Calculated properties

- Pt₃Hf₂Mg₂ (R3̄m, #166): r2SCAN field gradient Vzz (Hf) 26.5 ×10²¹ V/m²
- LaCeAg2Sb4 (P4mm): r2SCAN+rVV10 electrons per atom (filled shells, La 5d) 2.2, band centre from the Fermi level (filled shells, La 5d) -2.49 eV, electrons per atom (filled shells, La 4f) 0.2, band centre from the Fermi level (filled shells, La 4f) -1.36 eV, electrons per atom (filled shells, Ce 5d) 2.3, band centre from the Fermi level (filled shells, Ce 5d) -2.57 eV
- La₂BaO₄ (Fd3̄m, #227): r2SCAN with HSE06 band edges p type limit above valence band 1.13 eV, n type limit below conduction band 0.47 eV
- BiCs₂F₆ (Fm3̄m, #225): r2SCAN formation energy -2.62 eV per atom
- I4mm BaSrTi2O6(110) [perovskite (100)] on Fd-3m C(100): r2SCAN+rVV10 with HSE06 band edges valence offset (film less substrate) -1.95 eV, conduction offset (film less substrate) -3.95 eV
- Ta₄Na₂O₁₁ (R3̄c, #167), tungsten at the tantalum position, site 6b at 0 0 0, in the growth that favours it most: r2SCAN with HSE06 band edges formation energy with Fermi level in mid gap -0.84 eV
- GdNaO₂ (I4₁/amd, #141): r2SCAN with spin–orbit coupling magnetic anisotropy constant -0.69 MJ/m³, magnetic anisotropy energy -0.25 meV per magnetic atom
- Heusler SnCo₂Sc: r2SCAN with spin–orbit coupling magnetic anisotropy constant -0.58 MJ/m³, magnetic anisotropy energy -0.11 meV per magnetic atom